Calculated properties

Crystal	Space group	Case	Method	Remark	Result
interstitial O near the Si(001)/Al2O3 interface	-	0.6 Å into the Si from interface 2, the lower (001) face of Si against Al2O3, bonded to 2 Si at charge 0, bonded to 2 Al at charge -2	r2SCAN meta-GGA	one site in one model; one charge is only metastable; not converged with the cell's size; its depth differs with its charge; the same calculation in HSE06 missed its lab check	E(0/-1) − EV, with EV of Si 1.69 eV; E(0/-2) − EV, with EV of Si 1.05 eV
the gas-phase ligand exchange InCl3 + SiF4 → InCl2F + SiClF3	-	-	transition-state theory with Eckart tunneling on PW6B95-D3(BJ)//ωB97X-D3(BJ)	not checked against measurements; part of the path wasn't followed, so the barrier may be higher	log10 of the high-pressure-limit rate constant (cm³ molecule⁻¹ s⁻¹) at 100 °C -23.8; log10 of the high-pressure-limit rate constant (cm³ molecule⁻¹ s⁻¹) at 200 °C -21.0; log10 of the high-pressure-limit rate constant (cm³ molecule⁻¹ s⁻¹) at 300 °C -19.7; log10 of the high-pressure-limit rate constant (cm³ molecule⁻¹ s⁻¹) at 400 °C -18.8
an extra In atom in amorphous La2Si2O7	-	charge 0, mean over cells' lowest sites	r2SCAN meta-GGA	a learned potential made the glass	q_Bader(In) 0.33 e; total magnetic moment 1 μB
the reaction Al(CH3)2Cl* → Al(CH3)Cl* + CH3* on Al-terminated RuAl(100) precovered with 2.5 (EtCp) per nm²	-	1.61 nm² cell	rev-vdW-DF2	this method missed its lab check on clean surfaces' barriers; the barrier may be too high, as the path starts above the reactants' lowest state; the saddle has no imaginary mode on a rigid slab; the layer rearranges into a higher form than its reference, and a lower one may exist; the search may have missed a lower arrangement of the layer	barrier height from the adsorbed reactant to the transition state 0.86 eV; TS energy vs. gas-phase reactant 0.03 eV
bilayer of GaSe-type GaInS2 (S-In-Ga-S from the bottom) on SnS2 in AbC BccB stacking	-	bottom-up stacking notation, uppercase anions, strained into a commensurate 1×1 cell	DFT-LDA	not checked against measurements	energy relative to AbC AbbA stacking -0.62 meV per unit cell; interlayer distance between facing atomic planes 2.869 Å; electrostatic potential jump from the vacuum below to the vacuum above 427.8 mV; rigid-layer shear (C) mode frequency 17.8 cm^-1; rigid-layer compressional mode frequency 32.2 cm^-1
polar orthorhombic (Pca21) ZrO2 with Sc on 6.25% of the cation sites and Mo on 3.12% of the cation sites	-	stress-free, one quasi-random Zr29Sc2MoO64 cell, uniform polarization reversal with oxygen crossing the cation planes, through Pbcm	r2SCAN meta-GGA	the same calculation in r2SCAN+rVV10 missed its lab check; real films switch at far lower fields	theoretical intrinsic coercivity from the steepest slope of the polarization-reversal path, forward 14.6 MV/cm; intrinsic coercive field from the maximum slope of the switching path, backward 14.6 MV/cm
ferroelectric orthorhombic HfO2	-	substitutional Mg on the Hf site paired with substitutional Si on the Hf site, charge -3, spin 1/2, about C1 symmetry, nucleus: O with 1 Si at 1.67 Å, 1 Mg at 2.11 Å and 1 Hf at 2.14 Å, 1.67 Å from the atom with the most spin	PBEsol on HSE06 geometries	the electron may be partly the host's own; the sign means little, as η is near 1	¹⁷O CQ 2.71 MHz
c-In2O3	-	substitutional Au on the In site, charge +1, spin 1/2, on the In site with 6 O at a mean 2.18 Å, about Ci symmetry, nucleus: In with 6 O at 2.11 to 2.23 Å, 3.84 Å from the atom with the most spin, mean of 2 alike	r2SCAN on HSE06 geometries	this charge is never the stable one; the isotropic part lacks core polarization	Fermi contact hyperfine parameter a of ¹¹⁵In -4.45 MHz; anisotropic ¹¹⁵In hyperfine interaction constant b (A∥ = a + 2b) 0.58 MHz
wurtzite ZnO (0001) slab model (space group P63mc, 6 cation layers, no substrate)	-	2×2 supercell, 1 NH2⁻ adsorbed on the positive surface and as many H⁺ on the negative surface per 36 Å² cell	LDA on r2SCAN+rVV10 geometries	not checked against measurements; unsure, as the film's gap is nearly or fully closed in r2SCAN+rVV10; sensitive to the arrangement of H	vacuum level offset ΔE_vac (positive polar face minus negative polar face) -3.36 eV
RhAl	Pm-3m	S migration by the interstitial mechanism	r2SCAN+rVV10 on rescaled r2SCAN geometries	not checked against measurements; the small cell strains the interstitial, raising its energy; the small cell strains the saddle, raising its energy	migration barrier for 3D diffusion without ZPE correction 0.61 eV; activation energy for three-dimensional migration including r2SCAN zero-point energy 0.59 eV
Au	Fm-3m	Ti on Au's site at the 1/2⟨110⟩ 60° dislocation, Burgers vector 1/2⟨110⟩, line along ⟨110⟩, glide plane (111), one defect per 8.7 Å of line	DFT (PBEsol)	the same calculation in r2SCAN missed its lab check in other metals; only the best place tried, as it's hardly bound or is repelled	defect–dislocation binding energy, positive for attraction -0.05 eV
CH3OH adsorbed on the (111) face of rhodium after preadsorption of 1.9 C5H4CH3 groups per nm²	-	slab cell with a surface area of 1.57 nm²	r2SCAN+rVV10//rev-vdW-DF2	the same calculation in rev-vdW-DF2 missed its lab check on clean surfaces; the slab's lower magnetic state isn't used	adsorption energy (negative values indicate binding) -0.59 eV
HfO2/SiO2 on (001) Si0.75Ge0.25 coherently strained to silicon	-	Si atom (bonded to 1 Cl at 2.08 Å, 2 Ge at 2.34 Å and 1 Si at 2.46 Å; bonded to the added Cl; 0.8 Å into the Si0.75Ge0.25 from the Si0.75Ge0.25/SiO2 interface at the channel's lower face) at a Si dangling bond (backed by two Ge and one Si) with added Cl (charge 0; 0.1 Å into the Si0.75Ge0.25 from the Si0.75Ge0.25/SiO2 interface at the channel's lower face) in a stack	HSE06 ΔSCF	atoms' shifts narrowly missed their lab check; one small model of the interface; the alloy is an ordered stand-in; the frozen core made Si's shifts 12% too large in test molecules	defect-induced shift in the Si 2p binding energy of the same atom 0.76 eV
decomposition Mo((CH3)3CN)2(N(CH3)2)2(a) → Mo((CH3)3CN)2(CH3NCH2)(N(CH3)2)(a) + H(a) on pre-covered Mo(110), 9.1 CO nm⁻²	-	slab cell with a surface area of 1.75 nm²	harmonic transition-state theory on rev-vdW-DF2	this method missed its lab check on clean surfaces' barriers; any barrier to entering the layer is left out; may be too fast, as any rise to the separated fragments isn't counted	log10 of the reactive sticking probability at 300 °C, assuming no blocking by the layer -1.5
Si-H bond scission in Si(SiH3)(OH)2-H by HF2⁻ and NH4⁺ in aqueous solution (model of silicon)	-	3 extra explicit H2O, [preassociated etchant] = 1 M, associative mechanism	DLPNO-CCSD(T)/CBS//B3LYP-D4 plus ωB97M-V/SMD solvation	this method missed its lab check	effective activation Gibbs energy at 25 °C (maximum rise above the lowest preceding minimum, reactants included) 73.9 kJ/mol; log10 k (Eyring, per bond, k in s⁻¹, 25 °C, 1 M preassociated etchant) -0.2
diamond (C)	-	Ir on a lattice site, M_tot = 1 μ_B at q = 0, M_tot = 0 μ_B at q = -1	HISS	such barriers missed their lab check, and real ones can be far lower	Eb (Marcus), electron capture, q = 0 1.01 eV